Computed values

formula  system  functional  remark  shift in electron barrier height (positive if the EWF increases) [eV]
La replacing Hf in the TiN(001)/m-HfO2(010)/TiN(001) MIM stack  2.8 Å from the electrode's outer plane at interface 1, at a site bonded to 7 O, 9.4×10¹³ per cm²  LAK  one site in one model; only its sign was checked against measurements  0.25